Computed values

Cs5AuO2Te [P4/mmm] (-0.75% uniaxial strain along [001]) was studied in r²SCAN (remark: doubtful), where its directionally averaged hole effective mass (harmonic mean) equals 1.865 m0.
calcium metagermanate wollastonite [P-1] was studied in GGA-PBEsol (remark: doubtful), where its directionally averaged hole effective mass (harmonic mean) equals 4.391 m0.
BiGa2AlN4 [I-4] was studied in GGA-PBEsol, where its directionally averaged hole effective mass (harmonic mean) equals 1.225 m0.
r-BN [R3m] was studied in BEEF-vdW (remark: doubtful: it relaxed to a cell whose proportions differ from the given one's by over 8%), where its directionally averaged hole effective mass (harmonic mean) equals 0.990 m0.
Within r²SCAN+D3(BJ), C4H5N3O2 [P1] (-1.5% uniaxial strain along [100]) is found to have a directionally averaged hole effective mass (harmonic mean) of 1.703 m0, an elastic strain energy of -0.010 meV atom⁻¹ and a uniaxial normal stress (compression negative) of 0.011 GPa.
Within GGA-PBEsol, wurtzite-derived Mg₂PN₃ (-1.2% biaxial strain in the (100) plane) is found to have a directionally averaged hole effective mass (harmonic mean) of 1.141 m0, an elastic strain energy of 2.842 meV atom⁻¹ and a mean in-plane stress (negative in compression) of -3.355 GPa.
Within LDA, germanium(IV) bromide [I-42m] (at 3 GPa) (remark: doubtful) is found to have a directionally averaged hole effective mass (harmonic mean) of 1.325 m0.
AlTe [C2/m] was studied in rev-vdW-DF2, where its directionally averaged hole effective mass (harmonic mean) equals 0.485 m0.
CsCoS₂ [R3m] (on the lattice of CsIrS2) was studied in GGA-PBEsol, where its directionally averaged hole effective mass (harmonic mean) equals 2.157 m0, its Voigt–Reuss–Hill shear modulus equals 32.01 GPa, its isotropic Young's modulus in the Voigt–Reuss–Hill (VRH) scheme equals 77.46 GPa, its elastic modulus C11 equals 92.09 GPa and its elastic modulus C12 equals 21.65 GPa.
Within GGA-PBEsol, KGaGeO₄ [I-4] (-1% uniaxial strain along [110]) (remark: doubtful) is found to have a directionally averaged hole effective mass (harmonic mean) of 4.037 m0.
Within LDA, BeCd4Te5 [I-4] is found to have a directionally averaged hole effective mass (harmonic mean) of 0.182 m0.
C₄H₅BrClN₃ [P-1] (+3% biaxial strain in the (001) plane) was studied in rVV10 (remark: doubtful), where its directionally averaged hole effective mass (harmonic mean) equals 2.042 m0.
Within r²SCAN, Al₆MoO₁₂ [R-3] (remark: doubtful) is found to have a directionally averaged hole effective mass (harmonic mean) of 1.020 m0.
C₁₆H₁₀ZnN₄O₂ [P-1] (-1.2% uniaxial strain along [100]) was studied in GAM, where its directionally averaged hole effective mass (harmonic mean) equals 2.951 m0.
Within GGA-PBEsol, Mg₂Zn₃SSe₄ [R3m] is found to have a directionally averaged hole effective mass (harmonic mean) of 0.354 m0.
Within GFN1-xTB (tight binding), WMo₂Se₆ [P-6m2] (+3% biaxial strain in the (0001) plane) (remark: doubtful: it relaxed to a cell whose proportions differ from the given one's by over 8%) is found to have a directionally averaged hole effective mass (harmonic mean) of 0.609 m0, an elastic strain energy of 17.63 meV atom⁻¹ and a mean in-plane stress (negative in compression) of 4.468 GPa.
C8H12S4 [P-1] (at 0.5 GPa) was studied in rVV10, where its directionally averaged hole effective mass (harmonic mean) equals 1.958 m0.
Within r²SCAN+D4, C₃H₅N₃O₈ [Cmc2₁] (at 4 GPa) (remark: doubtful) is found to have a directionally averaged hole effective mass (harmonic mean) of 4.301 m0.
Within r²SCAN, KTl₂TaSe₄ [I-42m] is found to have a directionally averaged hole effective mass (harmonic mean) of 0.597 m0, a Voigt–Reuss–Hill shear modulus of 5.52 GPa, an isotropic Young's modulus in the Voigt–Reuss–Hill (VRH) scheme of 15.18 GPa, an elastic modulus C11 of 49.29 GPa and an elastic modulus C12 of 8.72 GPa.
Within GGA-PBEsol, Ga2AsP [Pmc21] is found to have a directionally averaged hole effective mass (harmonic mean) of 0.184 m0, a Voigt–Reuss–Hill shear modulus of 47.22 GPa, an isotropic Young's modulus in the Voigt–Reuss–Hill (VRH) scheme of 117.6 GPa, a Voigt-Reuss-Hill Poisson ratio ν_VRH of 0.245 and an empirical Vickers hardness estimate of 7.130 GPa.
Within GGA-PBEsol, Sn₃Si₂GeN₈ [Cm] is found to have a directionally averaged hole effective mass (harmonic mean) of 0.691 m0.
Within MS-B86bl, PdTe₂Br₆ [P-1] (at 6 GPa) is found to have a directionally averaged hole effective mass (harmonic mean) of 0.594 m0.
vanadium oxyphosphate [P4₂/mbc] was studied in GGA-PBEsol, where its directionally averaged hole effective mass (harmonic mean) equals 3.880 m0.
Sb2WO6 [C2/m] was studied in r²SCAN, where its directionally averaged hole effective mass (harmonic mean) equals 2.550 m0.